Computed values

Task: estimate the DFT-HSE06 result for a F–Sc defect pair (F_i–Sc_Si) in 4H-SiC (4H polytype, charge +1, spin 1/2, on the quasi-cubic site of Si, about Cs symmetry, nucleus: C with 4 Si at 1.87 to 1.90 Å, 2.75 Å from the atom with the most spin, mean of 2 alike).
Answer: smallest-magnitude principal component of the carbon-13 HFC tensor 7.10 MHz, ¹³C hyperfine tensor eigenvalue with the second-largest absolute value 7.24 MHz, ¹³C hyperfine tensor eigenvalue with the largest absolute value 26.4 MHz and core-polarization correction to the ¹³C Fermi-contact hyperfine coupling -6.73 MHz

Q: What does DFT-HSE06 give for a substitutional Co dopant (CoC) in diamond (C) (charge 0, spin 1/2, about C2v symmetry, nucleus: C with 4 C at 1.51 to 1.55 Å, 2.62 Å from the atom with the most spin, mean of 4 alike)?
A: The smallest-magnitude principal component of the carbon-13 HFC tensor is 8.59 MHz, the ¹³C hyperfine tensor eigenvalue with the second-largest absolute value is 9.22 MHz, the ¹³C hyperfine tensor eigenvalue with the largest absolute value is 13.7 MHz and the core-polarization correction to the ¹³C Fermi-contact hyperfine coupling is -1.27 MHz.

Task: estimate the DFT-HSE06 result for C on As's site next to Ga on As's site in zinc-blende GaAs (F-43m) (charge 0, spin 1/2, about Cs symmetry, nucleus: C with 4 Ga at 1.98 to 2.07 Å, part of the defect, 4.34 Å from the atom with the most spin) (remark: probably depends on the cell's size).
Answer: smallest-magnitude principal component of the carbon-13 HFC tensor -0.65 MHz, ¹³C hyperfine tensor eigenvalue with the second-largest absolute value -1.01 MHz, ¹³C hyperfine tensor eigenvalue with the largest absolute value -1.29 MHz and core-polarization correction to the ¹³C Fermi-contact hyperfine coupling 0.15 MHz

Q: What does DFT-HSE06 give for a Zr–C defect pair (ZrAl–CAl) in sapphire (Al2O3) (charge -1, spin 1/2, about C1 symmetry, nucleus: C with 1 O at 1.28 Å and 1 Zr at 2.24 Å, part of the defect and with the most spin) (remark: this charge is never the stable one)?
A: The smallest-magnitude principal component of the carbon-13 HFC tensor is 106 MHz, the ¹³C hyperfine tensor eigenvalue with the second-largest absolute value is 114 MHz, the ¹³C hyperfine tensor eigenvalue with the largest absolute value is 349 MHz and the core-polarization correction to the ¹³C Fermi-contact hyperfine coupling is -87.0 MHz.

Task: estimate the DFT-HSE06 result for C on O's site next to Ta on Zr's site in monoclinic ZrO2 (P21/c) (charge 0, spin 1/2, on the O site with 4 Zr at a mean 2.21 Å, about C1 symmetry, nucleus: C with 1 Ta at 2.04 Å and 3 Zr at 2.25 to 2.35 Å, part of the defect and with the most spin) (remark: this charge is never the stable one).
Answer: smallest-magnitude principal component of the carbon-13 HFC tensor -26.2 MHz, ¹³C hyperfine tensor eigenvalue with the second-largest absolute value -29.3 MHz, ¹³C hyperfine tensor eigenvalue with the largest absolute value 144 MHz and core-polarization correction to the ¹³C Fermi-contact hyperfine coupling -67.9 MHz